DFT results

Calculations on thermal ALD of molybdenum by successive exposures of Mo(110) to bis(ethylcyclopentadienyl)molybdenum dihydride and CH3CH(CH3)OH (doses: 10 Pa for 2 s then 100 Pa for 10 s, with 5 s purges) with a mean-field microkinetic model on optB88-vdW//rev-vdW-DF2 (worse than guessing on published processes) (remark: this model missed its lab check; the precursor already loosens a ligand as it lands; the model has no sink for the precursor's carbon, so any that stays limits growth; no growth of Mo, with solid C favoured; that may be false, as this functional puts deposition too far uphill) yield a net per-cycle Mo growth at 100 °C of 0.00 atoms/nm², a net per-cycle Mo growth at 300 °C of 0.00 atoms/nm² and a net per-cycle Mo growth at 400 °C of 0.00 atoms/nm².
With r²SCAN+rVV10, we obtain for the band of the symmetric Si-H stretch of SiH3 bonded to O (one mode per cell) at the reacting site after the step O-H* + SiH3(NSi2H6) → O-SiH3* + disilazane on hydroxylated α-Al2O3(0001), with 15.3 bridging OH per nm² (1.4 nm² cell) (remark: the product may have lower forms) an average length of the bonds undergoing the stretching vibration of 1.486 Å and a longitudinal interatomic force constant (Cartesian IFC) of the bond of 16.0 eV/Å².
With HSE06-D3(BJ)//r²SCAN+rVV10 with a ωB97M-V cluster correction, we obtain for the reaction Si2H6(g) → SiH3* + SiH3* (dissociative adsorption) at the two atoms of one dimer (bare Si and bare Si) on H-passivated Si(001)-2×1, except at the reaction site, with a single C atom in the closest non-bonded top-layer site of the same type (2.36 nm² surface cell) (remark: not checked against measurements) an adsorption energy prior to reaction, negative for binding of -0.53 eV and a reaction energy relative to the separated reactants of -2.75 eV.
Calculations on an isolated Cu adatom on Ir(111) covered with 0.25 ML of Cl with GGA-PBEsol (remark: the same calculation in r2SCAN+rVV10 missed its lab check on metal adatoms; the adatom is metastable, as it's lower once it enters or rearranges the surface; the added element's arrangement is assumed) yield an adatom adsorption energy, E_ads = E(slab+atom) − E(slab) − E(atom) of -4.038 eV.
With r²SCAN, we obtain for an O atom (bonded to 4 In; 2.81 Å from the defect) at interstitial H (charge -1; as a hydroxyl; nearest metals In at 2.5 Å, Zn at 2.6 Å, In at 2.7 Å, In at 2.9 Å and In at 2.9 Å) in a-InZnO (In:Zn = 2:1) (remark: such values missed their lab check; a learned potential made the glass; it may ionize in a larger cell; metals trap two of the electrons, and in HSE06 such forms are almost never as stable as charge +1; includes a lasting rearrangement of the glass) a ¹⁷O quadrupolar coupling constant C_Q of 2.00 MHz and an asymmetry parameter η of the electric field gradient tensor of 0.74.
With r²SCAN+rVV10, we obtain for one CH4 molecule in OSG (SiCOH) with one methyl group per three Si atoms (modeled as Si30C10O55H30) (at the saddle point for passage through one cell's bottleneck, whose centre lies 1.16 Å from the closest atom of the undistorted glass network, closest approach 2.15 Å between H and H) (remark: the glass is a bond-switching model) a 7th highest harmonic vibrational wavenumber of the guest in the rigid glass of 1340 cm-1, a 8th highest harmonic vibrational wavenumber of the guest in the rigid glass of 1330 cm-1, a 9th highest harmonic vibrational wavenumber of the guest in the rigid glass of 1320 cm-1, a 10th highest harmonic vibrational wavenumber of the guest in the rigid glass of 370 cm-1, a 11th highest harmonic vibrational wavenumber of the guest in the rigid glass of 290 cm-1 and a 12th highest harmonic vibrational wavenumber of the guest in the rigid glass of 250 cm-1.
With HSE, we obtain for an O vacancy near the interface of amorphous HfO2 on amorphous Al2O3 (1.0 Å into the amorphous Al2O3 from interface 2, at a site bonded to 2 Al + 1 Hf, Fermi level at the VBM of amorphous HfO2, against O2 molecules) (remark: one site in one model; not checked against measurements) a formation energy, charge state +1 of 2.89 eV and a formation energy, charge state 0 of 6.26 eV.
With harmonic transition-state theory on RPBE//rev-vdW-DF2, we obtain for the reaction Rh(acac)(cod)* + O* → Rh(cyclo[CCH2CH2CHCHCH2CH2CH])(acac)* + OH* on Rh(211) (acac: acetylacetonate, cod: 1,5-cyclooctadiene) a lg(kf/s⁻¹) at 200 °C, site-normalised, unit coverages of 1.1, a lg(kf/s⁻¹) at 300 °C, site-normalised, unit coverages of 3.3, a lg(kf/s⁻¹) at 400 °C, site-normalised, unit coverages of 4.8 and a log₁₀(k_−1/s⁻¹), reverse step, per site with θ = 1 for each reacting adsorbate, T = 300 °C of -4.5.
Calculations on a Si atom (bonded to 4 O at 1.53 to 1.69 Å; 1.5 Å from the defect's centre; 4.0 Å into the amorphous SiO2 from the interface) at an O dangling bond (backed by one Si) (charge -1; 5.5 Å into the amorphous SiO2 from the interface) in a stack of SiO2 on the (001) surface of Si0.75Ge0.25 constrained in plane to the silicon lattice with r²SCAN ΔSCF on HSE06 geometries (remark: atoms' shifts narrowly missed their lab check; one small model of the interface; the alloy is an ordered stand-in; the frozen core made Si's shifts 12% too large in test molecules) yield a Si 2p core-level shift relative to the same atom in the defect-free structure of -2.70 eV.
Calculations on the point defect Va_In in cubic In2O3 (charge +2, spin 3/2, on the In site with 6 O at a mean 2.19 Å, about C2 symmetry, nucleus: In with 6 O at 2.15 to 2.24 Å, 4.79 Å from the atom with the most spin) with HSE (remark: a lower, rearranged state exists; the state is in doubt; the ground state is unsure; the sign means little, as η is near 1) yield a ¹¹⁵In nuclear quadrupole coupling constant of -81.2 MHz and a ηQ of 0.93.
Calculations on an asymmetric Σ3 (22-1)/(001) grain boundary with a [1-10] tilt axis in bcc Nb with r²SCAN + Landauer transport (remark: this method missed its lab check; may not be converged) yield a specific resistance of 0.515 fΩ m², a mean electron reflection probability for incidence from the (22-1) grain of 48.7 %, a mean electron reflection probability for incidence from the (001) grain of 50.2 % and an area-normalised Landauer conductance, G/A of 0.9600 ×10¹⁵ S/m².
Calculations on the gas-phase dissociative ionization e⁻ + In(dmae) → In + dmae⁺ (rearranged) + 2 e⁻ (dmae: 2-dimethylaminoethoxo) with B2GP-PLYP-D3(BJ)//ωB97X-D3(BJ) (remark: not checked against measurements) yield a thermochemical threshold at 0 K of 8.74 eV.